formula, symmetry, case, method, remark, result
Ca4YSe5, "I4/mmm, tetragonal", -, r2SCAN+D3(BJ), doubtful: it includes the strain energy of another functional's geometry, formation energy -2.3 eV/atom
Sc2PtPd, -, "(110) film, about 9 Å thick, with Li for the outermost Pd", r2SCAN meta-GGA, -, density of states within about 0.2 eV of the Fermi level 0.846 states/eV per atom
Al2V2O7, "C2/c, monoclinic", -, LDA+U, -, largest spin moment on one atom 1.031 μB
V5GaGe2, "I4/mcm, tetragonal", -, PET-MAD-S 1.6 (machine-learned potential), -, elastic constant C44 77.62 GPa; Poisson's ratio (Hill average) 0.257; longitudinal speed of sound in a polycrystal 6.455 km/s; transverse speed of sound in a polycrystal 3.693 km/s; elastic Debye temperature 510.6 K
LiCe2O3H, "Immm, orthorhombic", -, DFT (PBEsol), -, density of states within about 0.2 eV of the Fermi level 1.613 states/eV per atom; spin polarisation near the Fermi level 88.26 %; largest spin moment on one atom 0.668 μB
LaCoNiP2, "I-4m2, tetragonal", "(100) surface, 7.6 Å thick film", DFT (PBEsol), -, surface energy 1.3 J/m2
Ba2FeNbO6, "Fm-3m, cubic", "sulfur substitutional on oxygen, 1 of 24 replaced", N12, not the ground state; doubtful: it includes the strain energy of another functional's geometry, substitution energy 3.3 eV
ScCu4P2, R-3m, "(11-20) surface, 5.9 Å film", r2SCAN+rVV10, -, surface energy 1.5 J/m2
YHf2Rh3, "P4/mmm, tetragonal", "(101) surface, 9.2 Å thick film", DFT (PBEsol), -, calculated band gap 0.0 eV
Hf2VN3, "P-3m1, trigonal", "(10-10) surface, 8.1 Å thick film", DFT (PBEsol), doubtful, work function 3.8 eV
Zr5TiBSb2, "Amm2, orthorhombic", -, r2SCAN meta-GGA, -, mean distance from Zr to its 2 nearest neighbours 2.771 Å
BaZnGe, -, "(11-20) film, about 9 Å thick, with Sr for the outermost Ba", r2SCAN-L, -, ionization potential 3.5 eV
Hf3NbCo8, "R3m, rhombohedral", "neutral cobalt antisite on the hafnium site (next to 12 Co, 3 Hf and 1 Nb), simulation box of 36 atoms", r2SCAN meta-GGA, -, density of states within about 0.4 eV of the Fermi level 0.943 states/eV per atom; spin polarisation near the Fermi level -22.69 %; net spin moment of the cell 28.66 μB; largest spin moment on one atom 1.732 μB
Mg2Sc3Pt3, "P63/mcm, hexagonal", "palladium substitutional on platinum, 1 of 12 replaced", r2SCAN meta-GGA, -, substitution energy 0.9 eV
orthorhombic perovskite BaTiO3, -, "cadmium substitutional on titanium, 8.33% Cd-doped", DFT (PBEsol), -, lattice constant a 3.999 Å; lattice constant b 5.687 Å; lattice constant c 5.694 Å; mean distance from the doped site to its 6 nearest neighbours 2.217 Å; change in volume per atom 2.084 %
AgCu3, "P4/mmm, tetragonal", "(110) surface, 3.8 Å thick film", HSE06 hybrid DFT, doubtful: it includes the strain energy of another functional's geometry, surface energy 1.2 J/m2